Computed values

formula & symmetry & case & theory & remark & result \\
\hline
AgSb(SO4)2 & R-3 & holes & r2SCAN + spin-orbit coupling & - & peak thermoelectric power factor per relaxation time at room temperature 26 ×10¹⁰ W/(m K² s); peak thermoelectric power factor per relaxation time at 600 K 25 ×10¹⁰ W/(m K² s); peak thermoelectric power factor per relaxation time at 900 K 21 ×10¹⁰ W/(m K² s) \\
A-type Y2O3 & P-3m1 & - & DFT (r2SCAN) & - & u_rms of Y along c at 298 K 0.069 Å; rms displacement of Y perpendicular to c at 298 K 0.072 Å; u_rms of O along c at 298 K 0.086 Å; rms displacement of O perpendicular to c at 298 K 0.088 Å \\
PrZr2F11 & Ibam & - & DFT (r2SCAN) & - & root-mean-square displacement of praseodymium atoms along a at 298 K 0.070 Å; √⟨u_b²⟩ of Pr at 298 K 0.069 Å; u_rms of Pr along c at 298 K 0.067 Å; root-mean-square displacement of zirconium atoms along a at 298 K 0.057 Å; √⟨u_b²⟩ of Zr at 298 K 0.061 Å; u_rms of Zr along c at 298 K 0.083 Å \\
Zn2In2S5 & P63mc, hexagonal & - & r2SCAN+rVV10 & - & pressure coefficient dω/dp of the highest optical phonon 5.3 cm-1/GPa; γi of the highest-frequency mode 0.82; minimum mode Grüneisen parameter γ_min (ω ≥ 50 cm-1) 0.1; bulk modulus 63 GPa \\
Li2PdF6 & P42/mnm, tetragonal & - & DFT (r2SCAN) & - & % change in a per 1% change in cell volume 0.35; % change in c per 1% change in cell volume 0.31 \\
strontium hydride bromide & P4/nmm, tetragonal & free carriers (electrons) & r2SCAN + spin-orbit coupling & - & thermopower at 900 K for a doping level of 1e+18 cm⁻³ -566 uV/K; thermopower at 900 K for a doping level of 1e+19 cm⁻³ -369 uV/K; thermopower at 900 K for a doping level of 1e+20 cm⁻³ -186 uV/K; thermopower at 900 K for a doping level of 1e+21 cm⁻³ -87 uV/K \\
Li4NCl & R-3m & electrons & r2SCAN + spin-orbit coupling & - & thermopower at room temperature for a doping level of 1e+18 cm⁻³ -486 uV/K; thermopower at room temperature for a doping level of 1e+19 cm⁻³ -291 uV/K; thermopower at room temperature for a doping level of 1e+20 cm⁻³ -118 uV/K; thermopower at room temperature for a doping level of 1e+21 cm⁻³ -34 uV/K \\
SrCa4P8 & C2/m & at 300 K & DFT (r2SCAN) & - & frequency ω at which the normalized cumulative κL reaches 50% 64 cm^-1; frequency ω at which the normalized cumulative κL reaches 90% 171 cm^-1 \\
Sr4AlRuO8 & Cmmm & - & DFT (r2SCAN) & - & vibrational Helmholtz free energy at 50 K 59 meV per atom; vibrational Helmholtz free energy at 100 K 57 meV per atom; vibrational Helmholtz free energy at 200 K 47 meV per atom; vibrational Helmholtz free energy at 298 K 29 meV per atom; vibrational Helmholtz free energy at 600 K -64 meV per atom; vibrational Helmholtz free energy at 1000 K -244 meV per atom \\
Hg3O2Cl2 & P21/c, monoclinic & mobile holes (h⁺) & HSE06 + spin-orbit coupling & - & thermopower at 900 K for a doping level of 1e+18 cm⁻³ 776 uV/K; thermopower at 900 K for a doping level of 1e+19 cm⁻³ 602 uV/K; thermopower at 900 K for a doping level of 1e+20 cm⁻³ 404 uV/K; thermopower at 900 K for a doping level of 1e+21 cm⁻³ 208 uV/K \\
InGa2F9 & P321, trigonal & evaluated at temperature T = 600 K & DFT (r2SCAN) & - & frequency ω at which the normalized cumulative κL reaches 50% 55 cm^-1; frequency ω at which the normalized cumulative κL reaches 90% 271 cm^-1 \\
LuBiO2 & R-3m, rhombohedral & mobile holes (h⁺) & r2SCAN + spin-orbit coupling & The undoped crystal's own electrons and holes change the coefficient by 10 μV/K or more up to 10²¹ per cm³ at 300 K, up to 10²¹ at 600 K and up to 10²¹ at 900 K, and the second set's often at heavier doping and lower temperature too. Those values, of which some even have their sign reversed, hang on the overlap, and on giving electrons and holes the same relaxation time. r2SCAN can close a real gap. HSE06 gives these bands no gap & peak thermoelectric power factor per relaxation time at room temperature 0.071 ×10¹⁰ W/(m K² s) \\